WNi2Au in P4/mmm was studied in LDA, where its formation energy equals -0.01 eV/atom.
Within SevenNet-0 (machine-learned potential), Sr2ZnCuO4 in Amm2 is found to have a formation energy of -1.87 eV/atom.